[MACE-MPA-0 (machine-learned potential)] V₄CrMo₅ (Amm2, No. 38): transverse speed of sound in a polycrystal = 3.176 km/s, elastic Debye temperature = 437.3 K
[PBEsol] Al₂SSe₂ (Cm, No. 8): transverse speed of sound in a polycrystal = 2.404 km/s, elastic Debye temperature = 277.5 K
[PBEsol] K₃Bi₃TeS₂Se₃ (Cm, No. 8): transverse speed of sound in a polycrystal = 1.917 km/s, elastic Debye temperature = 204.8 K
[PET-OMat-S (machine-learned potential)] Y₄HfZrP₆ (Cmmm, No. 65): transverse speed of sound in a polycrystal = 3.459 km/s, elastic Debye temperature = 413.6 K
[PBEsol] Ag₄Ta₂AsPO₁₂ (P1, No. 1): transverse speed of sound in a polycrystal = 1.887 km/s, elastic Debye temperature = 262.0 K
[HSE06] MgTiZnGa (Pmmm, No. 47): transverse speed of sound in a polycrystal = 3.453 km/s, elastic Debye temperature = 449.9 K
[MACE-MPA-0 (machine-learned potential)] Mg₂Zn₂CdO₅ (Cm, No. 8): transverse speed of sound in a polycrystal = 2.811 km/s, elastic Debye temperature = 398.9 K
[PET-OMat-S (machine-learned potential)] TaV3Pd4 (I4mm): transverse speed of sound in a polycrystal = 1.784 km/s, elastic Debye temperature = 244.1 K
[PET-MAD-S 1.6 (machine-learned potential)] Ti₄Bi₂SbAs₅ (Pm, No. 6): transverse speed of sound in a polycrystal = 2.522 km/s, elastic Debye temperature = 310.0 K
[HISS] YScSbAsO8 (I-4m2): transverse speed of sound in a polycrystal = 3.618 km/s, elastic Debye temperature = 515.1 K
[PET-OMAD-S (machine-learned potential)] SrSn₂SbAs (C2/m, No. 12): transverse speed of sound in a polycrystal = 2.166 km/s, elastic Debye temperature = 231.2 K
[PBEsol] Si2C3 (C2/m): transverse speed of sound in a polycrystal = 6.833 km/s, elastic Debye temperature = 1050 K
[PBEsol] Na₆Al₂As₃P (Cm, No. 8): transverse speed of sound in a polycrystal = 2.290 km/s, elastic Debye temperature = 264.6 K
[LDA] HgGaAlS₃Se (P1, No. 1): transverse speed of sound in a polycrystal = 2.195 km/s, elastic Debye temperature = 259.2 K
[PBEsol] MgVCl₆ (R3̄, No. 148): transverse speed of sound in a polycrystal = 2.760 km/s, elastic Debye temperature = 327.7 K
[SevenNet-0 (machine-learned potential)] CaLa₇Zn₂ (Amm2, No. 38): transverse speed of sound in a polycrystal = 0.971 km/s, elastic Debye temperature = 101.9 K
[GFN1-xTB (tight binding)] B₄N₂AsP (Pm, No. 6): transverse speed of sound in a polycrystal = 6.540 km/s, elastic Debye temperature = 1026 K
[PBEsol] Ba₄Si₂SeS₇ (P1, No. 1): transverse speed of sound in a polycrystal = 2.069 km/s, elastic Debye temperature = 230.3 K
[SevenNet-0 (machine-learned potential)] SrCa3O8 (P2): transverse speed of sound in a polycrystal = 3.250 km/s, elastic Debye temperature = 453.6 K
[PBEsol] Mg4ZnCdSe6 (C2/m): transverse speed of sound in a polycrystal = 2.753 km/s, elastic Debye temperature = 334.0 K
[PBEsol] Mg₄SeO₃ (Pm3̄m, No. 221): transverse speed of sound in a polycrystal = 4.601 km/s, elastic Debye temperature = 651.6 K
[PET-OMat-S (machine-learned potential)] K₂YBiSeS₃ (Pm, No. 6): transverse speed of sound in a polycrystal = 2.420 km/s, elastic Debye temperature = 263.4 K
[PBEsol] Ca₂AsN₃ (Cmc2₁, No. 36): transverse speed of sound in a polycrystal = 3.607 km/s, elastic Debye temperature = 488.1 K
[PET-OMAD-S (machine-learned potential)] Fe3TiSi2 (P-3m1): transverse speed of sound in a polycrystal = 4.390 km/s, elastic Debye temperature = 656.0 K